Formula  Space group  Case  Functional  Mean distance to the nearest neighbour [Å]  Distance between the film's outermost nuclei [Å]  Shortest distance between two atoms [Å]
TiAl5  C2/m, #12  (010) face, film thickness 17.1 Å  r2SCAN  2.734  15.26  2.670
Sc3Ru2NiSn3  P-62m, #189  (10-10) face, film thickness 6.4 Å  r2SCAN  2.643  4.884  2.593
Ta3NbMo2  P4/mmm  (110) surface, 9.1 Å film  r2SCAN  2.711  6.764  2.659
Y3Rh2Sn  P4/mmm, #123  (101) face, film thickness 9.7 Å  r2SCAN  2.859  8.084  2.696
TiWO5  Cm, #8  (010) face, film thickness 5.7 Å  HSE06  1.760  5.664  1.664
Sc2RuCo  P4/mmm, #123  (110) face, film thickness 6.6 Å  r2SCAN  2.664  4.444  2.566
ordered Cd0.2Hg0.4Zn0.4Te  I-4m2, #119  (100) face, film thickness 4.5 Å  HSE06  2.661  2.836  2.579
CSi7  C2/m, #12  (100) face, film thickness 3.7 Å  r2SCAN  2.147  2.699  1.786
MnPd4Cu4  I4/mmm, #139  (100) face, film thickness 7.9 Å  PBEsol  2.532  6.602  2.485
Nb4W3  Cm  (010) surface, 8.0 Å film  r2SCAN  2.631  6.422  2.509
PaCl4  I41/amd, #141  (001) face, film thickness 9.4 Å  PBEsol  2.627  8.453  2.500
Pd5Se2  C2/c  (001) surface, 13.6 Å film  r2SCAN  2.448  13.15  2.365
MnFe3Co  Cmmm, #65  (010) face, film thickness 9.9 Å  PBEsol  2.384  7.928  2.344
BaZn2AlGe  I4mm, #107  (100) face, film thickness 13.3 Å  r2SCAN  2.760  11.53  2.520
LaAu2Zn2  I4/mmm, #139  (100) face, film thickness 4.1 Å  r2SCAN  2.704  2.355  2.624
Zr4NS  I41md, #109  (100) face, film thickness 7.9 Å  r2SCAN  2.255  6.847  2.140